[r²SCAN shifted to the HSE06 gap] Sr(NH2)2 (I4_1/amd): onset of direct absorption at 1 per μm = 3.93 eV, theoretical onset above band gap = 0.17 eV, onset of direct absorption at 10 per μm = 6.10 eV, direct absorption at 589 nm = 0.00 per μm, efficiency of an ideal solar cell 0.5 μm thick by direct absorption = 0.1 %